Calculated properties

1. MoTlOF2 (P4/mmm): DFT (PBEsol) (remark: doubtful) largest spin moment on one atom 0.163 μB
2. orthorhombic ScGeNO<sub>2</sub> (I2<sub>1</sub>2<sub>1</sub>2<sub>1</sub>), on the lattice of ScHfNO2: PBE0 calculated band gap 2.1 eV